Calculated properties

compound; system; functional; remark; result
MoO2Br* → MoOBr* + O* on Mo(321); -; harmonic transition-state theory on optB88-vdW//rev-vdW-DF2; "the same calculation in rev-vdW-DF2 missed its lab check on barriers; no saddle was found on the path"; "log10 of the forward rate constant in s⁻¹ at 200 °C 7.5; log10 of the forward rate constant in s⁻¹ at 300 °C 8.6; log10 of the forward rate constant in s⁻¹ at 400 °C 9.4; log10 of the reverse rate coefficient in s⁻¹ per surface site at 300 °C, for unit coverages of the reacting species 5.3"
acac(ads) + H2O(ads) → Hacac(ads) + OH(ads) on Ru(10-11); Hacac: acetylacetone (enol), acac: acetylacetonate; harmonic transition-state theory on optB88-vdW//rev-vdW-DF2; "the same calculation in rev-vdW-DF2 missed its lab check on barriers; the saddle is mainly another motion than the bond's breaking"; "log₁₀(k_1/s⁻¹), forward step, per site with θ = 1 for each adsorbed reactant, T = 200 °C 6.9; log₁₀(k_1/s⁻¹), forward step, per site with θ = 1 for each adsorbed reactant, T = 300 °C 7.8; log₁₀(k_1/s⁻¹), forward step, per site with θ = 1 for each adsorbed reactant, T = 400 °C 8.3; log10 of the reverse rate coefficient in s⁻¹ per surface site at 300 °C, for unit coverages of the reacting species 9.1"